Computed values

(100) La₃Cu₂Zn₇ surface [C2/m, no. 12], 13.2 Å thick film; r2SCAN+SOC; work function: 3.1 eV
(100) CaPd₂Sb surface [Pnma, no. 62], 11.3 Å thick film; HSE06; work function: 4.3 eV
(112̄0) CsCoF₃ surface [P6₃/mmc, no. 194], 9.3 Å thick film; PBEsol; work function: 4.2 eV
(001) Mg₄CuGa surface [C2/c, no. 15], 4.8 Å thick film; LDA; work function: 3.2 eV
(101̄0) FrSnAs surface [P6₃mc, no. 186], 14.6 Å thick film; HISS+SOC (remark: doubtful); work function: 2.9 eV
TiNi2CuAl2 [Amm2], (010) surface, 4.2 Å film; HISS; work function: 4.7 eV
Ir2Ni, (001) film, about 12 Å thick ({110} on the underlying cubic axes), with Cu for the outermost Ir; HSE06; work function: 4.2 eV
(010) LaYIrGa surface [Amm2, no. 38], 4.2 Å thick film; r2SCAN+SOC; work function: 2.3 eV
(101̄0) Hf₂RuAl₃ surface [P6₃/mmc, no. 194], 9.0 Å thick film; PBEsol; work function: 3.8 eV
(100) TiSiSb surface [P4/nmm, no. 129], 10.8 Å thick film; vdW-DF-cx; work function: 4.1 eV
(110) Ba₃Au₄Cu₂ surface [C2/m, no. 12], 8.5 Å thick film; SOGGA; work function: 2.8 eV
Ti2MoAl, (110) film, about 14 Å thick; mBEEF; work function: 4.6 eV
Ba4Sr2Ca3 [C2/m], (010) surface, 9.3 Å film; PBEsol; work function: 2.5 eV
(110) Pd₈Si₂P surface [C2/m, no. 12], 11.6 Å thick film; HSEsol; work function: 4.6 eV
NbRu3 [P63/mmc], (0001) surface, 4.3 Å film; rVV10; work function: 4.9 eV
(112̄0) Zr₃C surface [R3̄m, no. 166], 6.5 Å thick film; PBEsol; work function: 3.2 eV
(112̄0) Ru₃RhPt₂ surface [P3m1, no. 156], 8.1 Å thick film; r2SCAN; work function: 4.8 eV
(112̄0) Ba₂Pt₆SiAs surface [R3̄m, no. 166], 6.7 Å thick film; r2SCAN; work function: 4.3 eV
(112̄0) V₂Fe surface [P3̄m1, no. 164], 8.1 Å thick film; HSE06; work function: 4.8 eV
Ru2Si [C2/m], (001) surface, 10.8 Å film; HSE06; work function: 4.4 eV
(001) Ti₂NiAs surface [P2₁/m, no. 11], 13.1 Å thick film; r2SCAN; work function: 3.3 eV
(311) alpha-Cr surface, 11.5 Å thick film; r2SCAN; work function: 4.1 eV [expt.: Cr (Im-3m): work function = 4.5 eV (in vacuum)]
(100) ScNiC₂ surface [P4/nmm, no. 129], 10.0 Å thick film; r2SCAN; work function: 3.7 eV
HfZrNbS₆, neutral Nb-on-Zr antisite in a sheet, 36-atom supercell; PBEsol; work function: 5.6 eV
Zr3TiSe2Te6 [P2/m], sheet, 2 layers; MVS; work function: 5.2 eV
(100) BaAg₂Sn₂ surface [I4/mmm, no. 139], 7.2 Å thick film; HSE06; work function: 3.7 eV
TiPt₅, film, in (100) orientation,, thickness ≈ 10 Å; v2-sregTM; work function: 5.2 eV
(100) YTi₂Co₂ surface [I4/mmm, no. 139], 12.3 Å thick film; r2SCAN+rVV10; work function: 3.8 eV
(0001) CoTiO₃ surface [R3̄, no. 148], 13.8 Å thick film; PBEsol; work function: 4.8 eV
(112̄0) Ta₂RuNiSi₂ surface [R3m, no. 160], 8.1 Å thick film; PBEsol; work function: 4.4 eV
LaCuIrGe2 [I-4m2], (100) surface, 4.2 Å film; HSE06; work function: 3.8 eV
Ti2MnIn [P4/mmm], (110) surface, 6.4 Å film; HISS; work function: 4.7 eV